Relaxed structures from a DFT study of Ga on Si's site next to Pt on Si's site in Si (Fd-3m)

They can include metastable forms and reference structures, such as a clean host or a free molecule. Learned potentials proposed many of the starting structures, and made any amorphous part.

A periodic cell (GaPtSi254, charge -1), relaxed in DD-r2SCAN (8.5% exact exchange):
256
Lattice="-10.8755 10.8755 10.8755 10.8755 -10.8755 10.8755 10.8755 10.8755 -10.8755" pbc="T T T"
Si 9.517 9.513 -9.515
Si 8.159 10.876 -8.155
Si 14.949 6.796 -6.796
Si 6.796 9.522 -6.794
Si 12.233 9.515 -6.8
Si 10.872 5.432 -5.433
Si 8.155 8.157 -5.442
Si 13.591 8.156 -5.439
Si 5.474 10.913 -5.424
Si 9.512 4.074 -4.068
Si 14.946 4.074 -4.074
Si 6.78 6.806 -4.089
Si 12.232 6.797 -4.079
Si 9.515 9.515 -4.08
Si 6.827 12.257 -4.072
Si 4.085 14.968 -4.072
Si 5.431 2.731 -2.727
Si 10.871 2.712 -2.7
Si 16.31 2.716 -2.716
Si 8.144 5.444 -2.727
Si 13.591 5.439 -2.718
Si 5.421 8.185 -2.747
Si 10.873 8.157 -2.719
Si 2.735 10.894 -2.72
Si 8.164 10.877 -2.716
Si 5.442 13.599 -2.717
Si 2.718 16.319 -2.719
Si 4.077 1.366 -1.363
Si 14.954 1.362 -1.352
Si 6.795 4.08 -1.361
Si 12.236 4.082 -1.355
Si 17.67 4.078 -1.357
Si 4.068 6.807 -1.391
Si 9.509 6.797 -1.363
Si 6.792 9.514 -1.369
Si 4.076 12.248 -1.352
Si 9.532 1.343 -1.321
Si 0.001 -0.003 0.004
Si 5.435 0.004 -0.002
Si 16.309 0.005 0.014
Si 2.716 2.723 -0.004
Si 8.155 2.72 0.005
Si 13.598 2.726 0.004
Si 5.427 5.448 -0.019
Si 10.871 5.44 -0.002
Si 2.716 8.159 -0.016
Si 8.152 8.159 -0.004
Si 5.435 10.874 -0.006
Si 2.715 13.6 0.002
Si 8.153 13.586 -0.002
Si 5.428 16.311 -0.001
Si 10.892 -0.017 0.062
Si 4.076 -1.356 1.36
Si 14.945 -1.321 1.41
Si 1.36 1.363 1.359
Si 6.796 1.357 1.363
Si 12.279 1.36 1.396
Si 17.685 1.369 1.359
Si -1.352 4.085 1.359
Si 4.078 4.084 1.352
Si 9.518 4.078 1.363
Si 14.963 4.091 1.358
Si 1.362 6.801 1.352
Si 6.791 6.797 1.352
Si 12.231 6.799 1.36
Si 4.074 9.513 1.352
Si 9.512 9.514 1.359
Si 1.355 12.231 1.353
Si 6.79 12.227 1.359
Si 4.068 14.953 1.363
Si 1.357 17.666 1.354
Si 2.718 0.004 2.72
Si 8.155 -0.012 2.713
Si 0.003 2.723 2.72
Si 5.436 2.722 2.714
Si 10.887 2.72 2.713
Si 16.388 2.794 2.709
Si 2.72 5.441 2.715
Si 8.153 5.439 2.714
Si 13.596 5.442 2.718
Si -2.686 5.473 2.717
Si 0.01 8.167 2.714
Si 5.434 8.155 2.715
Si 10.871 8.157 2.72
Si -2.716 10.877 2.716
Si 2.708 10.865 2.714
Si 8.152 10.872 2.72
Si -0.002 13.591 2.716
Si 5.402 13.561 2.717
Si 2.713 16.312 2.723
Si -0.002 19.025 2.718
Si 10.74 -2.832 2.837
Si 13.708 0.134 2.836
Pt 12.186 -1.31 3.797
Si 6.795 -1.366 4.079
Si 9.55 1.325 4.059
Si -1.356 1.364 4.078
Si 4.077 1.365 4.079
Si 15.078 1.475 4.094
Si -4.028 4.129 4.081
Si 1.363 4.084 4.08
Si 6.808 4.067 4.076
Si 12.241 4.08 4.079
Si -1.338 6.82 4.082
Si 4.082 6.793 4.08
Si 9.51 6.797 4.079
Si -4.074 9.52 4.081
Si 1.36 9.515 4.082
Si 6.791 9.512 4.08
Si -1.362 12.236 4.081
Si 4.055 12.213 4.082
Si 9.511 12.231 4.078
Si 1.355 14.949 4.081
Si 6.746 14.903 4.081
Si -1.361 17.667 4.08
Si 10.967 -0.093 5.33
Si 16.287 -5.412 5.413
Si 8.139 -2.742 5.437
Ga 13.54 -2.665 5.396
Si 0 0.001 5.437
Si 5.437 -0.001 5.433
Si -2.698 2.739 5.44
Si 2.72 2.725 5.443
Si 8.18 2.695 5.426
Si 13.617 2.735 5.436
Si -5.429 5.449 5.439
Si 0.011 5.45 5.443
Si 5.444 5.431 5.44
Si 10.876 5.438 5.433
Si -2.712 8.165 5.444
Si 2.721 8.154 5.443
Si 8.15 8.155 5.443
Si -5.432 10.879 5.443
Si -0.001 10.876 5.444
Si 5.425 10.864 5.443
Si -2.724 13.599 5.439
Si 2.71 13.587 5.444
Si 8.136 13.573 5.439
Si 5.426 16.304 5.439
Si 9.553 -1.381 6.743
Si 12.256 1.321 6.742
Si 14.945 -6.78 6.786
Si 6.782 -4.086 6.803
Si 12.177 -4.078 6.771
Si 4.076 -1.359 6.793
Si 14.953 -1.302 6.771
Si 1.359 1.362 6.798
Si 6.806 1.354 6.788
Si -1.346 4.09 6.801
Si 4.079 4.084 6.807
Si 9.521 4.069 6.788
Si -4.075 6.805 6.801
Si 1.364 6.803 6.811
Si 6.791 6.796 6.807
Si 12.234 6.798 6.793
Si -6.798 9.518 6.797
Si -1.357 9.52 6.81
Si 4.072 9.511 6.811
Si 9.513 9.516 6.797
Si -4.074 12.239 6.807
Si 1.355 12.232 6.81
Si 6.785 12.221 6.801
Si 13.566 -5.421 8.128
Si 8.182 -0.014 8.119
Si 10.889 2.692 8.119
Si 8.151 -5.442 8.158
Si 5.431 -2.719 8.157
Si 10.857 -2.736 8.156
Si 2.718 -0.003 8.153
Si 0.003 2.722 8.162
Si 5.445 2.715 8.151
Si -2.717 5.441 8.16
Si 2.721 5.447 8.177
Si 8.16 5.43 8.151
Si -5.44 8.16 8.158
Si 0.003 8.161 8.174
Si 5.428 8.154 8.177
Si 10.878 8.157 8.153
Si -8.157 10.877 8.156
Si -2.713 10.88 8.175
Si 2.714 10.872 8.174
Si 8.153 10.872 8.161
Si 12.237 -6.793 9.507
Si 4.075 -4.074 9.517
Si 9.503 -4.076 9.523
Si 1.358 -1.36 9.516
Si 6.811 -1.359 9.497
Si 12.236 -1.361 9.491
Si -1.355 1.356 9.519
Si 4.081 1.354 9.507
Si 9.524 1.351 9.492
Si -4.078 4.08 9.519
Si 1.357 4.081 9.526
Si 6.796 4.079 9.515
Si 12.234 4.064 9.497
Si -6.802 6.8 9.517
Si -1.363 6.796 9.524
Si 9.521 6.794 9.507
Si -9.516 9.517 9.516
Si -4.083 9.515 9.52
Si 1.358 9.517 9.545
Si 6.794 9.518 9.526
Si 4.061 6.814 9.556
Si 8.165 -8.154 10.873
Si 5.439 -5.428 10.874
Si 10.877 -5.435 10.869
Si 2.716 -2.717 10.878
Si 8.15 -2.715 10.878
Si 0.002 -0.001 10.88
Si 5.448 -0.001 10.863
Si 10.88 -0.005 10.859
Si 2.722 2.71 10.867
Si 8.163 2.712 10.861
Si -0.006 5.442 10.89
Si 5.437 5.438 10.882
Si 10.876 5.427 10.863
Si -8.159 8.158 10.878
Si -2.726 8.153 10.88
Si 2.7 8.175 10.938
Si 8.165 8.153 10.867
Si 6.797 -4.069 12.239
Si 4.085 -1.358 12.23
Si 9.519 -1.355 12.229
Si 1.362 1.358 12.236
Si 6.801 1.36 12.229
Si -1.37 4.066 12.235
Si 4.072 4.068 12.227
Si 9.515 4.073 12.229
Si -4.092 6.788 12.234
Si 6.807 6.803 12.227
Si 1.32 6.806 12.286
Si -1.361 9.472 12.272
Si 5.438 -2.714 13.598
Si 2.725 0.001 13.593
Si -0.001 2.716 13.596
Si 5.44 2.719 13.59
Si -2.795 5.362 13.585
Si 2.714 5.425 13.579
Si 8.156 5.435 13.59
Si -5.443 8.155 13.594
Si 5.45 8.161 13.579
Si 4.062 6.813 14.891
Si 4.079 -4.074 14.955
Si 1.36 -1.359 14.951
Si 4.083 1.361 14.955
Si 1.352 4.079 14.957
Si 6.789 4.086 14.955
Si -1.475 6.672 14.97
Si 2.719 -2.716 16.312
Si -0.001 0 16.313
Si 2.718 2.72 16.309
Si -0.038 5.401 16.327
Si 1.36 1.36 17.67
Si -1.382 4.048 17.679
Si -0.002 2.711 19.035
Si -1.357 1.355 20.394

A periodic cell (GaPtSi254, charge +1), relaxed in r2SCAN:
256
Lattice="-10.8885 10.8885 10.8885 10.8885 -10.8885 10.8885 10.8885 10.8885 -10.8885" pbc="T T T"
Si 10.887 10.887 -10.888
Si 9.525 9.526 -9.526
Si 10.892 8.17 -8.168
Si 8.166 10.889 -8.167
Si 9.535 6.814 -6.803
Si 6.807 9.53 -6.804
Si 5.446 5.447 -5.442
Si 10.887 5.448 -5.441
Si 8.167 8.168 -5.444
Si 5.447 10.888 -5.441
Si 4.087 4.101 -4.063
Si 9.53 4.085 -4.08
Si 6.808 6.809 -4.08
Si 12.256 6.808 -4.08
Si 4.084 9.53 -4.081
Si 9.53 9.531 -4.084
Si 6.808 12.255 -4.08
Si 5.446 2.724 -2.718
Si 10.889 2.72 -2.721
Si 8.166 5.444 -2.721
Si 13.61 5.432 -2.732
Si 2.722 5.454 -2.71
Si 5.444 8.168 -2.721
Si 10.881 8.17 -2.719
Si 2.721 10.889 -2.722
Si 8.167 10.883 -2.72
Si 5.442 13.612 -2.723
Si 2.722 16.332 -2.721
Si 4.084 1.361 -1.359
Si 9.527 1.361 -1.361
Si 20.414 1.36 -1.358
Si 1.361 4.084 -1.358
Si 6.808 4.085 -1.357
Si 12.25 4.08 -1.362
Si 4.084 6.814 -1.353
Si 9.531 6.804 -1.357
Si 14.975 6.786 -1.379
Si 1.362 9.526 -1.363
Si 6.804 9.531 -1.358
Si 4.081 12.251 -1.362
Si 1.36 14.971 -1.361
Si 5.444 -0.001 0
Si 10.888 0 0.001
Si 16.329 0.002 0.004
Si 2.723 2.723 0
Si 8.166 2.72 0.001
Si 13.612 2.722 -0.001
Si 0 5.444 0.002
Si 5.447 5.448 0
Si 10.889 5.44 0.002
Si 16.334 5.441 -0.001
Si 13.616 8.138 -0.017
Si 2.72 8.17 0.004
Si 8.168 8.17 -0.007
Si -0.001 10.887 -0.001
Si 5.439 10.889 0.001
Si 2.721 13.61 0.001
Si 8.157 13.61 0
Si 0.001 16.332 0.001
Si 9.526 -1.36 1.36
Si 14.97 -1.359 1.364
Si 1.362 1.36 1.361
Si 6.804 1.36 1.361
Si 12.25 1.361 1.362
Si 17.693 1.362 1.362
Si -1.361 4.083 1.361
Si 4.084 4.085 1.363
Si 9.526 4.08 1.362
Si 14.972 4.082 1.361
Si 1.36 6.806 1.362
Si 6.808 6.808 1.368
Si 12.249 6.8 1.362
Si -1.36 9.526 1.361
Si 4.081 9.528 1.364
Si 9.531 9.526 1.385
Si 1.36 12.248 1.362
Si 6.799 12.249 1.361
Si -1.359 14.973 1.362
Si 4.081 14.973 1.36
Si 1.362 17.694 1.361
Si 10.888 -2.718 2.722
Si 16.333 -2.719 2.723
Si 2.724 -0.002 2.721
Si 8.166 0.001 2.722
Si 13.612 0.001 2.725
Si 0 2.722 2.722
Si 5.44 2.718 2.721
Si 10.887 2.722 2.724
Si 16.333 2.723 2.723
Si -2.722 5.443 2.723
Si 2.721 5.444 2.722
Si 8.156 5.432 2.723
Si 13.61 5.441 2.723
Si 10.87 8.138 2.728
Si -0.001 8.166 2.723
Si 5.441 8.166 2.723
Si -2.72 10.888 2.723
Si 2.72 10.886 2.725
Si 8.155 10.887 2.723
Si -0.001 13.611 2.724
Si 5.439 13.61 2.722
Si -2.711 16.342 2.723
Si 2.721 16.333 2.722
Si 14.976 -4.078 4.088
Si 1.363 -1.36 4.082
Si 6.807 -1.363 4.081
Si 12.251 -1.359 4.082
Si -1.363 1.363 4.082
Si 4.082 1.359 4.082
Si 9.525 1.359 4.085
Si 14.974 1.363 4.086
Si 1.359 4.084 4.082
Si 6.796 4.075 4.085
Si 12.249 4.082 4.085
Si -1.365 6.808 4.083
Si 4.08 6.803 4.085
Si 9.509 6.786 4.088
Si 1.358 9.524 4.086
Si 6.799 9.522 4.088
Si 12.174 9.502 4.109
Si -1.36 12.25 4.085
Si 4.081 12.247 4.082
Si 9.531 12.225 4.085
Si -4.064 14.99 4.088
Si 1.362 14.974 4.085
Si 6.804 14.969 4.08
Si 5.444 -5.445 5.443
Si 2.722 -2.723 5.442
Si 8.167 -2.722 5.443
Si 13.611 -2.719 5.445
Si 0 0.001 5.44
Si 5.444 -0.001 5.442
Si 10.892 0.002 5.441
Si -2.724 2.724 5.442
Si 2.721 2.722 5.44
Si 8.162 2.723 5.448
Si 13.611 2.723 5.445
Si -0.002 5.445 5.442
Si 5.442 5.443 5.445
Si 10.886 5.441 5.446
Si -2.729 8.17 5.441
Si 2.722 8.163 5.448
Si 8.163 8.164 5.447
Si 13.602 8.168 5.442
Si -0.001 10.888 5.445
Si 5.441 10.887 5.445
Si -2.719 13.612 5.446
Si 2.72 13.606 5.441
Si 10.87 10.882 5.472
Si 6.808 -4.086 6.802
Si 12.256 -4.086 6.803
Si 4.088 -1.366 6.8
Si 9.535 -1.363 6.797
Si 1.36 1.361 6.8
Si 6.802 1.354 6.809
Si 12.25 1.362 6.805
Si -1.365 4.087 6.802
Si 4.079 4.08 6.805
Si 9.525 4.08 6.808
Si 14.971 4.087 6.803
Si -4.087 6.808 6.802
Si 1.355 6.802 6.809
Si 6.801 6.802 6.808
Si 12.245 6.802 6.808
Si -1.365 9.528 6.803
Si 4.08 9.526 6.808
Si 9.509 9.523 6.825
Si 1.36 12.248 6.805
Si 6.808 12.243 6.803
Si -4.081 12.254 6.808
Si 4.084 14.963 6.797
Si 10.889 -8.168 8.171
Si 8.166 -5.445 8.166
Si 5.446 -2.725 8.164
Si 10.887 -2.725 8.163
Si 2.722 -0.001 8.156
Si 8.178 -0.001 8.157
Si 0 2.722 8.158
Si 5.44 2.729 8.169
Si 10.89 2.721 8.167
Si -2.725 5.446 8.165
Si 2.727 5.443 8.168
Si 8.166 5.444 8.167
Si -5.448 8.17 8.161
Si -0.002 8.168 8.165
Si 5.442 8.166 8.167
Si 10.886 8.164 8.17
Si -8.167 10.888 8.169
Si -2.722 10.887 8.167
Si 2.721 10.889 8.166
Si 8.156 10.888 8.179
Si 5.447 13.611 8.163
Si 6.808 -6.809 9.526
Si 9.53 -4.086 9.526
Si 1.385 -1.362 9.532
Si 6.824 -1.365 9.51
Si 4.084 1.337 9.532
Si -1.358 1.376 9.531
Si 9.53 1.36 9.527
Si -4.087 4.087 9.524
Si 1.346 4.08 9.531
Si 6.806 4.079 9.531
Si -6.806 6.808 9.524
Si -1.365 6.809 9.524
Si 4.079 6.806 9.531
Si 9.525 6.802 9.531
Si -9.528 9.526 9.529
Si -4.087 9.528 9.524
Si 1.359 9.529 9.527
Si 6.796 9.526 9.536
Si 4.084 12.248 9.526
Si 8.166 -8.167 10.891
Si 8.169 -2.724 10.887
Si 0.001 0.003 10.89
Si 5.471 -0.006 10.871
Si 2.719 2.721 10.89
Si 8.17 2.721 10.89
Si -5.447 5.445 10.887
Si 5.44 5.442 10.882
Si 0 5.453 10.889
Si -8.166 8.166 10.888
Si -2.724 8.168 10.887
Si 2.721 8.171 10.889
Si 8.162 8.163 10.888
Si 6.807 -4.086 12.245
Si 4.108 -1.386 12.175
Pt 1.354 1.368 12.243
Si -1.358 4.08 12.235
Si -4.081 6.802 12.244
Si 1.36 6.811 12.25
Si -6.803 9.525 12.248
Si 6.81 1.36 12.25
Si 4.084 4.079 12.274
Si 6.802 6.802 12.256
Si 5.442 -2.72 13.603
Si 0.001 2.721 13.608
Si 5.471 2.74 13.617
Si -2.721 5.443 13.616
Si 2.722 5.455 13.612
Si -5.442 8.163 13.611
Ga 2.783 -0.062 13.672
Si 6.802 -6.802 14.971
Si 4.077 -4.076 14.966
Si 6.797 -1.355 14.966
Si 4.108 1.436 14.997
Si 1.385 4.079 14.973
Si -6.804 6.803 14.969
Si -1.359 6.806 14.968
Si 5.44 -5.438 16.329
Si 5.441 0.008 16.331
Si -2.72 2.729 16.33
Si -0.008 5.441 16.33
Si 2.727 2.74 16.361
Si 4.077 -1.355 17.687
Si 1.361 1.36 17.699
Si -1.358 4.079 17.695

A periodic cell (GaPtSi254, net moment 1 μB), relaxed in r2SCAN:
256
Lattice="-10.8885 10.8885 10.8885 10.8885 -10.8885 10.8885 10.8885 10.8885 -10.8885" pbc="T T T"
Si 9.529 9.526 -9.528
Si 8.169 10.888 -8.165
Si 14.968 6.805 -6.804
Si 6.808 9.53 -6.804
Si 12.248 9.526 -6.806
Si 10.886 5.441 -5.442
Si 8.167 8.167 -5.446
Si 13.608 8.165 -5.444
Si 5.475 10.916 -5.436
Si 9.524 4.082 -4.079
Si 14.966 4.08 -4.081
Si 6.793 6.813 -4.092
Si 12.247 6.803 -4.082
Si 9.527 9.527 -4.084
Si 4.1 9.592 -4.081
Si 6.829 12.27 -4.079
Si 4.089 14.981 -4.079
Si 5.439 2.731 -2.728
Si 10.885 2.72 -2.715
Si 16.33 2.721 -2.721
Si 8.157 5.449 -2.728
Si 13.609 5.443 -2.72
Si 5.437 8.184 -2.735
Si 10.887 8.166 -2.722
Si 2.733 10.905 -2.71
Si 8.171 10.89 -2.72
Si 5.447 13.614 -2.721
Si 2.722 16.336 -2.723
Si 4.082 1.366 -1.364
Si 14.97 1.361 -1.358
Si 20.416 1.357 -1.359
Si 6.802 4.086 -1.364
Si 12.247 4.083 -1.358
Si 17.691 4.082 -1.359
Si 4.075 6.813 -1.381
Si 9.522 6.806 -1.364
Si 6.806 9.528 -1.363
Si 9.532 1.356 -1.345
Si 4.083 12.264 -1.349
Si 0.001 -0.001 0.002
Si 5.441 0.003 -0.002
Si 10.896 -0.008 0.023
Si 16.33 0.007 0.008
Si 2.721 2.722 -0.001
Si 8.164 2.724 0.001
Si 13.615 2.725 0.003
Si 0 5.445 -0.002
Si 10.885 5.447 -0.002
Si 5.437 5.451 -0.012
Si 2.721 8.167 -0.007
Si 8.165 8.167 -0.001
Si 5.443 10.888 -0.002
Si 2.72 13.618 0.007
Si 8.164 13.606 -0.001
Si 5.439 16.332 -0.001
Si 4.081 -1.359 1.36
Si 9.526 -1.372 1.378
Si 14.97 -1.357 1.384
Si 1.361 1.362 1.361
Si 6.803 1.362 1.36
Si 12.26 1.361 1.378
Si 17.7 1.365 1.363
Si -1.358 4.086 1.362
Si 4.082 4.087 1.355
Si 9.526 4.085 1.36
Si 14.975 4.09 1.362
Si 1.362 6.807 1.358
Si 6.8 6.805 1.355
Si 12.247 6.807 1.36
Si -1.36 9.529 1.359
Si 4.081 9.526 1.358
Si 9.526 9.527 1.361
Si 1.359 12.248 1.359
Si 6.802 12.246 1.362
Si 4.079 14.975 1.367
Si 1.36 17.69 1.357
Si 5.439 -2.723 2.721
Si 2.721 0.001 2.723
Si 8.16 -0.005 2.72
Si 0.002 2.724 2.723
Si 5.442 2.725 2.719
Si 10.893 2.728 2.72
Si 16.368 2.758 2.716
Si 2.722 5.446 2.72
Si 8.163 5.446 2.719
Si 13.611 5.449 2.721
Si -2.708 5.46 2.721
Si 0.004 8.17 2.719
Si 5.442 8.165 2.72
Si 10.887 8.167 2.723
Si -2.72 10.889 2.721
Si 2.717 10.884 2.719
Si 8.164 10.886 2.723
Si -0.001 13.608 2.721
Si 5.428 13.596 2.721
Si -2.721 16.33 2.719
Si 2.718 16.334 2.726
Si -0.001 19.051 2.721
Si 13.667 0.067 2.77
Pt 12.224 -1.336 3.958
Si 6.8 -1.364 4.083
Si 9.544 1.344 4.066
Si -1.358 1.364 4.083
Si 4.082 1.364 4.083
Si 15.031 1.413 4.098
Si -4.06 4.107 4.088
Si 1.363 4.086 4.083
Si 6.811 4.077 4.079
Si 12.252 4.088 4.083
Si -1.352 6.815 4.085
Si 4.086 6.802 4.082
Si 9.524 6.806 4.083
Si -4.081 9.53 4.085
Si 1.361 9.526 4.084
Si 6.802 9.525 4.083
Si 4.072 12.24 4.085
Si 9.524 12.246 4.083
Si -1.362 12.25 4.084
Si 6.781 14.948 4.088
Si 1.358 14.969 4.085
Si -1.361 17.69 4.083
Si 8.152 -2.734 5.443
Si 0 0.001 5.445
Si 5.441 -0.001 5.441
Si 10.928 -0.04 5.398
Si -2.706 2.737 5.446
Si 2.722 2.725 5.446
Si 8.177 2.711 5.442
Si 13.622 2.736 5.442
Si 5.448 5.44 5.445
Si 10.888 5.447 5.441
Si -5.44 5.451 5.445
Si 0.007 5.452 5.446
Si -2.719 8.17 5.446
Si 2.724 8.164 5.446
Si 8.163 8.166 5.446
Si -5.442 10.89 5.447
Si -0.001 10.888 5.447
Si 5.436 10.881 5.446
Si -2.724 13.612 5.445
Si 2.717 13.607 5.446
Si 8.151 13.593 5.446
Si 5.437 16.327 5.445
Ga 13.621 -2.733 5.467
Si 14.964 -6.794 6.797
Si 6.796 -4.09 6.81
Si 12.184 -4.1 6.807
Si 4.081 -1.362 6.802
Si 9.545 -1.384 6.781
Si 12.272 1.343 6.781
Si 1.361 1.363 6.806
Si 6.809 1.357 6.799
Si -1.35 4.093 6.808
Si 4.084 4.085 6.808
Si 9.531 4.079 6.799
Si -4.08 6.81 6.808
Si 1.364 6.809 6.81
Si 6.803 6.804 6.808
Si 12.25 6.807 6.802
Si -6.804 9.53 6.806
Si -1.361 9.53 6.811
Si 4.079 9.524 6.81
Si 9.525 9.526 6.806
Si 1.358 12.249 6.811
Si 6.795 12.238 6.808
Si -4.083 12.253 6.809
Si 8.179 -0.004 8.147
Si 10.892 2.709 8.147
Si 8.162 -5.448 8.168
Si 13.592 -5.438 8.154
Si 5.44 -2.723 8.166
Si 10.871 -2.734 8.179
Si 2.721 -0.004 8.162
Si 0.001 2.726 8.17
Si 5.447 2.72 8.163
Si -2.721 5.446 8.168
Si 2.723 5.448 8.174
Si 8.168 5.441 8.163
Si -5.444 8.168 8.169
Si 0.001 8.169 8.172
Si 5.44 8.165 8.174
Si 10.891 8.167 8.162
Si -8.167 10.89 8.166
Si -2.72 10.891 8.174
Si 2.719 10.887 8.172
Si 8.162 10.887 8.17
Si 12.248 -6.806 9.526
Si 4.08 -4.082 9.528
Si 9.512 -4.084 9.54
Si 1.36 -1.362 9.527
Si 6.813 -1.364 9.517
Si 12.25 -1.362 9.517
Si -1.358 1.36 9.529
Si 4.085 1.354 9.519
Si 9.533 1.355 9.516
Si -4.082 4.086 9.53
Si 1.363 4.085 9.534
Si 6.806 4.082 9.525
Si 12.252 4.075 9.517
Si -6.807 6.807 9.528
Si -1.361 6.806 9.531
Si 4.078 6.81 9.543
Si 9.534 6.803 9.519
Si -9.527 9.528 9.527
Si -4.084 9.529 9.531
Si 1.36 9.528 9.538
Si 6.803 9.525 9.534
Si 8.17 -8.165 10.887
Si 5.444 -5.439 10.888
Si 2.721 -2.721 10.889
Si 8.158 -2.721 10.895
Si 0.001 -0.001 10.89
Si 5.45 0 10.881
Si 10.891 -0.003 10.882
Si 2.724 2.711 10.879
Si 8.17 2.718 10.881
Si -0.007 5.447 10.896
Si 5.445 5.443 10.89
Si 10.888 5.438 10.881
Si -8.168 8.167 10.889
Si -2.726 8.161 10.892
Si 2.714 8.174 10.911
Si 8.177 8.164 10.879
Si 4.087 -1.361 12.246
Si 1.362 1.359 12.249
Si 6.809 1.359 12.245
Si 4.082 4.068 12.236
Si 9.529 4.079 12.245
Si 6.82 6.806 12.236
Si 6.801 -4.079 12.255
Si -1.366 4.076 12.251
Si -4.091 6.801 12.25
Si 1.357 6.806 12.273
Si 5.443 -2.719 13.614
Si 2.725 0.001 13.609
Si -0.001 2.718 13.612
Si 5.446 2.72 13.607
Si -2.758 5.409 13.604
Si 2.723 5.423 13.594
Si 5.465 8.165 13.594
Si -0.068 8.11 13.659
Si 4.088 6.8 14.903
Si 4.083 -4.08 14.973
Si 1.362 -1.361 14.971
Si 4.086 1.361 14.972
Si 1.357 4.08 14.973
Si 6.802 4.086 14.97
Si -1.414 6.745 14.987
Si 2.723 -2.72 16.333
Si -0.001 0 16.333
Si 2.721 2.721 16.331
Si -0.028 5.413 16.341
Si 5.43 5.458 16.317
Si 1.361 1.36 17.693
Si -1.382 4.059 17.698
Si -0.002 2.717 19.057
